Computed values

Ni4Ag [C2/m] by DFT-PBEsol => average DOS within approximately ±0.4 eV of the Fermi level 1.367 states/eV per atom, DOS spin polarization near EF -63.27 %, maximum local spin moment 0.683 Bohr magnetons
orthorhombic Hf6NbCr2In3 [Cmmm] by DFT-PBEsol => average DOS within approximately ±0.4 eV of the Fermi level 0.771 states/eV per atom, Voigt–Reuss–Hill shear modulus 56.64 GPa, E_Hill 147.8 GPa, highest Gamma-point phonon wavenumber of the calculated cell 221.7 cm^-1, energy relative to the composition-weighted average of Hf2CrIn and Hf2NbIn in their P4/mmm forms 17.79 meV/atom, ν (Hill average) 0.305
hexagonal ordered AuIn0.5Ga0.5O2 [P-6m2] by DFT-PBEsol => average DOS within approximately ±0.4 eV of the Fermi level 0.173 states/eV per atom, Voigt–Reuss–Hill shear modulus 41.55 GPa, E_Hill 114.1 GPa, C11 189.4 GPa, C12 95.04 GPa, C13 118.0 GPa
orthorhombic Hf3Rh6Zn2Ga [Immm], at 5 GPa by hybrid DFT (HSE06) => average DOS within approximately ±0.4 eV of the Fermi level 0.324 states/eV per atom
orthorhombic Hf2TiZr6Ag3 [Cmmm] by WC => average DOS within approximately ±0.4 eV of the Fermi level 0.881 states/eV per atom
orthorhombic PdCuZn2 [Pmmn] by DFT (r2SCAN) => average DOS within approximately ±0.4 eV of the Fermi level 0.297 states/eV per atom
tetragonal Co2HfV [P4/mmm] by r2SCAN-L => average DOS within approximately ±0.4 eV of the Fermi level 0.800 states/eV per atom, DOS spin polarization near EF 77.20 %, maximum local spin moment 1.197 Bohr magnetons, energy relative to the composition-weighted average of CoV and CoHf in their Pm-3m forms 59.99 meV/atom
CrAu5 [Cmmm], -1.5% biaxial strain in the (001) plane by HSEsol => average DOS within approximately ±0.4 eV of the Fermi level 0.215 states/eV per atom, maximum local spin moment 4.051 Bohr magnetons, elastic strain energy 3.215 meV/atom, mean in-plane stress (negative in compression) -1.874 GPa
triclinic Pt5Ge [P-1] by r2SCAN+SOC => average DOS within approximately ±0.4 eV of the Fermi level 0.775 states/eV per atom
trigonal ordered ZrS0.5Se1.25Te0.25 [P3m1] by r2SCAN+D3(BJ) => average DOS within approximately ±0.4 eV of the Fermi level 0.200 states/eV per atom
monoclinic La2AuZnAg2 [Cm] by DFT-PBEsol => average DOS within approximately ±0.4 eV of the Fermi level 0.723 states/eV per atom, highest Gamma-point phonon wavenumber of the calculated cell 178.3 cm^-1
Ti2TaAlC2 [P3m1] by r2SCAN+rVV10 => average DOS within approximately ±0.4 eV of the Fermi level 0.313 states/eV per atom
MnV2 [I41/amd] by WC => average DOS within approximately ±0.4 eV of the Fermi level 1.083 states/eV per atom, DOS spin polarization near EF -0.07 %, maximum local spin moment 2.554 Bohr magnetons
orthorhombic ZrVCo [Imma] by DFT (r2SCAN) => average DOS within approximately ±0.4 eV of the Fermi level 0.988 states/eV per atom, highest Gamma-point phonon wavenumber of the calculated cell 302.1 cm^-1
trigonal TaNb5S6 [P-31m], +3% biaxial strain in the (0001) plane, other dimensions held by DFT (r2SCAN) => average DOS within approximately ±0.4 eV of the Fermi level 0.636 states/eV per atom, elastic strain energy 32.42 meV/atom, mean in-plane stress (negative in compression) 10.52 GPa
BaCrSO [P21/m] by AM05 => average DOS within approximately ±0.4 eV of the Fermi level 0.668 states/eV per atom, maximum local spin moment 2.506 Bohr magnetons